Computed values

| compound | space group | case | functional | volume per atom [Å³/atom] |
|---|---|---|---|---|
| Na2ZnTiTe4 | I-4 | - | DFT (PBEsol) | 34.0 |
| Al4Te3S3 | Cm | - | MACE-MPA-0 (machine-learned potential) | 28.7 |
| SrNbNO2 | Ima2 | - | HSE06 hybrid DFT | 13.3 |
| CdZn2STe2 | C222 | +1% (001) biaxial strain | HSE06 hybrid DFT | 25.2 |
| CI3F | Pnma | - | MACE-MPA-0+D3(BJ) (machine-learned potential) | 34.0 |
| MgSc2Se2S2 | C2 | - | MACE-MPA-0+D3(BJ) (machine-learned potential) | 26.2 |
| Pt4SSe6Te | P3m1 | - | rVV10 | 22.0 |
| Ti4SnSiC2 | P-6m2 | +1% [11-20] uniaxial strain | r2SCAN meta-GGA | 13.9 |